formula & symmetry & functional & result \\
\hline
BaSrOTe & Cmcm & r2SCAN+rVV10 & electric field gradient Vzz at Te 6.69 ×10²¹ V/m²; ηQ(Te) 0.99 \\
Ga₂Ag₂Sr & I4/mmm, no. 139 & DFT (r2SCAN) & electric field gradient Vzz at Sr 2.58 ×10²¹ V/m²; ηQ(Sr) 0.00; magnitude of CQ(Sr) 19.1 MHz; highest NQR transition frequency for Sr 3.18 MHz; electric field gradient Vzz at Ag -0.56 ×10²¹ V/m²; ηQ(Ag) 0.00 \\
Cu6GaO8Cl & Fm-3m & DFT (r2SCAN) & electric field gradient Vzz at O -8.56 ×10²¹ V/m²; ηQ(O) 0.27; magnitude of CQ(O) 5.30 MHz; highest NQR transition frequency for O 1.57 MHz \\
La2Pd4GaAs3 & P-4m2 & DFT (r2SCAN) & electric field gradient Vzz at La -4.30 ×10²¹ V/m²; ηQ(La) 0.34; magnitude of CQ(La) 21.4 MHz; highest NQR transition frequency for La 4.54 MHz; electric field gradient Vzz at Ga -7.65 ×10²¹ V/m²; ηQ(Ga) 0.00 \\
ZnLa₂Ba & P4/mmm, no. 123 & DFT (r2SCAN) & electric field gradient Vzz at Ba -8.31 ×10²¹ V/m²; ηQ(Ba) 0.00; magnitude of CQ(Ba) 47.4 MHz; highest NQR transition frequency for Ba 23.7 MHz; electric field gradient Vzz at La 9.00 ×10²¹ V/m²; ηQ(La) 0.00 \\
Y6GeAs2Te3 & C2/m & r2SCAN+rVV10 & electric field gradient Vzz at Ge 0.77 ×10²¹ V/m²; ηQ(Ge) 0.06; magnitude of CQ(Ge) 3.63 MHz; highest NQR transition frequency for Ge 0.604 MHz; electric field gradient Vzz at As 0.98 ×10²¹ V/m²; ηQ(As) 0.04 \\
VHfSb & I4/mmm, no. 139 & DFT (r2SCAN) & electric field gradient Vzz at Hf -17.6 ×10²¹ V/m²; ηQ(Hf) 0.00; magnitude of CQ(Hf) 1436 MHz; highest NQR transition frequency for Hf 308 MHz; electric field gradient Vzz at V -2.55 ×10²¹ V/m²; ηQ(V) 0.15 \\
Rh₃Y₄Si & Pmm2, no. 25 & DFT (r2SCAN) & electric field gradient Vzz at Si -0.57 ×10²¹ V/m²; ηQ(Si) 0.93 \\
vanadium dioxide(M1) & P2₁/c, no. 14 & r2SCAN+U & electric field gradient Vzz at V 4.36 ×10²¹ V/m²; ηQ(V) 0.32; magnitude of CQ(V) 5.48 MHz; highest NQR transition frequency for V 1.16 MHz \\
TcIBr3 & Cc & r2SCAN+rVV10 & electric field gradient Vzz at Tc 2.37 ×10²¹ V/m²; ηQ(Tc) 0.45; magnitude of CQ(Tc) 7.41 MHz; highest NQR transition frequency for Tc 1.21 MHz; electric field gradient Vzz at I 49.4 ×10²¹ V/m²; ηQ(I) 0.29 \\
Al₃PdGd₃Ge₂ & P6̄2m, no. 189 & DFT (r2SCAN) & electric field gradient Vzz at Ge -11.5 ×10²¹ V/m²; ηQ(Ge) 0.02; magnitude of CQ(Ge) 54.3 MHz; highest NQR transition frequency for Ge 9.05 MHz \\
TiU₃K₄N₈ & C2, no. 5 & DFT (r2SCAN) & electric field gradient Vzz at Ti -5.52 ×10²¹ V/m²; ηQ(Ti) 0.63; magnitude of CQ(Ti) 33.0 MHz; highest NQR transition frequency for Ti 6.77 MHz \\
SiP₂O₇ (silicon pyrophosphate) & P2₁/c, no. 14 & DFT (r2SCAN) & electric field gradient Vzz at Si 3.42 ×10²¹ V/m²; ηQ(Si) 0.27; electric field gradient Vzz at P 5.02 ×10²¹ V/m²; ηQ(P) 0.26 \\
Cu₂Pd₈Se & Immm, no. 71 & DFT (r2SCAN) & electric field gradient Vzz at Cu 0.53 ×10²¹ V/m²; ηQ(Cu) 0.51; magnitude of CQ(Cu) 2.80 MHz; highest NQR transition frequency for Cu 1.46 MHz; electric field gradient Vzz at Se 8.19 ×10²¹ V/m²; ηQ(Se) 0.43 \\
La₅SrTe₆ & C2/m, no. 12 & r2SCAN+rVV10 & electric field gradient Vzz at Sr -0.21 ×10²¹ V/m²; ηQ(Sr) 0.61; magnitude of CQ(Sr) 1.55 MHz; highest NQR transition frequency for Sr 0.251 MHz \\
PuCaBr₆ & R3̄, no. 148 & r2SCAN+U & electric field gradient Vzz at Ca -0.076 ×10²¹ V/m²; ηQ(Ca) 0.00; magnitude of CQ(Ca) 0.075 MHz; highest NQR transition frequency for Ca 0.016 MHz; electric field gradient Vzz at Br 14.8 ×10²¹ V/m²; ηQ(Br) 0.33 \\
RuTi₂ & Cmcm, no. 63 & DFT (r2SCAN) & electric field gradient Vzz at Ru -2.29 ×10²¹ V/m²; ηQ(Ru) 0.41; magnitude of CQ(Ru) 25.4 MHz; highest NQR transition frequency for Ru 7.40 MHz \\
Ti2WGe2 & P4/mbm & DFT (r2SCAN) & electric field gradient Vzz at Ge 6.55 ×10²¹ V/m²; ηQ(Ge) 0.68; magnitude of CQ(Ge) 31.0 MHz; highest NQR transition frequency for Ge 4.97 MHz \\
In₃CuCa₃Ge₂ & P6̄2m, no. 189 & DFT (r2SCAN) & electric field gradient Vzz at Ca -0.92 ×10²¹ V/m²; ηQ(Ca) 0.63; magnitude of CQ(Ca) 0.910 MHz; highest NQR transition frequency for Ca 0.187 MHz; electric field gradient Vzz at Cu 0.75 ×10²¹ V/m²; ηQ(Cu) 0.00 \\
CrI₂Br & C2/m, no. 12 & r2SCAN+U+rVV10 & electric field gradient Vzz at Cr -0.37 ×10²¹ V/m²; ηQ(Cr) 0.97; magnitude of CQ(Cr) 1.36 MHz; highest NQR transition frequency for Cr 0.779 MHz; electric field gradient Vzz at I -44.2 ×10²¹ V/m²; ηQ(I) 0.25 \\
FeLaGe₂O₇ & P2₁/c, no. 14 & r2SCAN+U & electric field gradient Vzz at La 4.22 ×10²¹ V/m²; ηQ(La) 0.61; magnitude of CQ(La) 21.0 MHz; highest NQR transition frequency for La 4.33 MHz; electric field gradient Vzz at Fe 5.12 ×10²¹ V/m²; ηQ(Fe) 0.47 \\
Cu5Al2Si & I4/mmm & DFT (r2SCAN) & electric field gradient Vzz at Al 0.07 ×10²¹ V/m²; ηQ(Al) 0.00; magnitude of CQ(Al) 0.258 MHz; highest NQR transition frequency for Al 0.077 MHz; electric field gradient Vzz at Si 0.82 ×10²¹ V/m²; ηQ(Si) 0.00 \\
Zr₂GeSiTe₂ & P4̄m2, no. 115 & r2SCAN+rVV10 & electric field gradient Vzz at Zr 2.26 ×10²¹ V/m²; ηQ(Zr) 0.36; magnitude of CQ(Zr) 9.61 MHz; highest NQR transition frequency for Zr 2.82 MHz; electric field gradient Vzz at Ge -15.4 ×10²¹ V/m²; ηQ(Ge) 0.00 \\
In₄Pd₃Ru & P4/mmm, no. 123 & DFT (r2SCAN) & electric field gradient Vzz at Ru 2.08 ×10²¹ V/m²; ηQ(Ru) 0.00; magnitude of CQ(Ru) 23.2 MHz; highest NQR transition frequency for Ru 6.95 MHz \\